Simulation summary

When cubic AgLa2Nb in Fm-3m (non-spin-polarized) is calculated with r2SCAN meta-GGA, the ρ is 7.60 g/cc, the atomisation energy per atom is 3.95 eV per atom and the density of states at the Fermi energy is 1.26 per eV per atom.
When rhombohedral LiO3Ru in R3c is calculated with r2SCAN meta-GGA, the cell volume per atom is 9.8 Å^3/atom.
We ran r2SCAN meta-GGA on tetragonal GeLuMo in P4/nmm and found that its ρ is 10.10 g/cc, its decomposition energy ΔEd (compound minus competing phases) is 66 meV/atom, its atomisation energy per atom is 5.14 eV per atom and its density of states at the Fermi energy is 0.56 per eV per atom.
We ran the RPA on the volume (on r2SCAN's orbitals) on orthorhombic CMgN2 in Pnnm and found that its RPA equilibrium volume is 10.43 Å^3/atom.
When triclinic AlBF4S in P-1 is calculated with r2SCAN+rVV10, the cell volume per atom is 13.7 Å^3/atom.
When tetragonal BeF2 in I-42d is calculated with HSE06 hybrid DFT, the calculated minimum direct energy gap is 10.74 eV.
When Sc2PtGe in P21/m is calculated with r2SCAN meta-GGA, the calculated band gap Eg is 0.00 eV.
We ran r2SCAN+rVV10 on trigonal In3NbS6 in P3m1 (remark: the magnetic order is undecided) and found that its magnetic moment is 0.05 μ_B/atom.
When GdTiO3 in Cmcm is calculated with r2SCAN+U, the bulk modulus B is 197 GPa.
When Si2Se3 in Cm is calculated with r2SCAN+rVV10, the cell volume per atom is 30.7 Å^3/atom.
We ran r2SCAN meta-GGA on hexagonal Mg3MoN4 in P-62m and found that its ρ is 4.52 g/cc, its decomposition energy ΔEd (compound minus competing phases) is 278 meV/atom, its atomisation energy per atom is 4.46 eV per atom and its density of states at the Fermi energy is 0.13 per eV per atom.
We ran r2SCAN+rVV10 on VSb2Te4 in R-3m and found that its ρ is 6.32 g/cc and its atomisation energy per atom is 3.17 eV per atom.
When TiO2(N2O4) in P-1 is calculated with r2SCAN+U+rVV10, the ρ is 2.55 g/cc and the decomposition energy ΔEd (compound minus competing phases) is 44 meV/atom.
We ran r2SCAN meta-GGA on monoclinic Ge3Rh3Ta in Pm and found that its cell volume per atom is 15.5 Å^3/atom.
We ran r2SCAN+rVV10 on cubic CdPt in P2_13 and found that its ρ is 14.69 g/cc, its decomposition energy ΔEd (compound minus competing phases) is 155 meV/atom, its atomisation energy per atom is 3.98 eV per atom and its density of states at the Fermi energy is 0.41 per eV per atom.
We ran r2SCAN+U+rVV10 on cubic F2Mn in Pa-3 and found that its magnetic moment is 0.00 μ_B/atom.
When MnAl2Si in P42/mnm is calculated with r2SCAN meta-GGA, the cell volume per atom is 15.1 Å^3/atom.
We ran r2SCAN+rVV10 on trigonal GeHfIn2Te6 in P3 and found that its cell volume per atom is 32.4 Å^3/atom.
We ran r2SCAN meta-GGA on tetragonal IrO4V in I4_1md and found that its magnetization is 0.00 T.
When monoclinic C3TiV2 in C2/m is calculated with PBEsol with the coupling to phonons, the Sommerfeld constant γ is 10.22 mJ/(mol K²).
When a neutral vacant bromine site in cubic AgBiBr6Fr2 in Fm-3m is calculated with HSEsol, the E_vac (most electronegative element) is 2.35 eV and the ΔM_tot per vacancy is 1 μ_B.
When monoclinic RhTe4Zr in P2_1/m is calculated with r2SCAN+rVV10, the formation energy per atom is -0.65 eV per atom.
When orthorhombic La2PdS5 in Pnma (non-spin-polarized) is calculated with r2SCAN+rVV10, the calculated minimum direct energy gap is 1.15 eV.
We ran r2SCAN meta-GGA on trigonal Ga2H6LiMnO10 in P31m and found that its ρ is 2.83 g/cc and its atomisation energy per atom is 4.09 eV per atom.
We ran r2SCAN+U on rhombohedral MgO2V in R-3m and found that its bulk modulus B is 175 GPa.
When the (10-11) face of hexagonal HfNi9Ti2 in P6_3/mmc (non-spin-polarized) is calculated with r2SCAN meta-GGA, the specific surface energy is 2.47 J m⁻².
When rhombohedral AcAl4La3O12 in R-3c is calculated with HSE06 hybrid DFT, the magnetic moment is 0.00 μ_B/atom.
When triclinic Ag3NbNiO5 in P-1 is calculated with r2SCAN+U, the ρ is 6.82 g/cc and the decomposition energy ΔEd (compound minus competing phases) is 11 meV/atom.
When Y2Cr3S12 in P-1 is calculated with HSE06 hybrid DFT, the cell volume per atom is 20.7 Å^3/atom.
We ran r2SCAN meta-GGA on orthorhombic CuMn2NaSe3 in Cmcm and found that its ρ is 4.63 g/cc, its decomposition energy ΔEd (compound minus competing phases) is 37 meV/atom and its atomisation energy per atom is 3.57 eV per atom.
We ran r2SCAN+rVV10 on Ta2Se5 in P21/m and found that its cell volume per atom is 22.3 Å^3/atom.
When MnBO3 in C2/c is calculated with r2SCAN+U, the cell volume per atom is 9.1 Å^3/atom.